[r2SCAN] Sr4CoNi3Ga8 [Cm]: avg. 1NN shell distance (Sr site) = 3.399 Å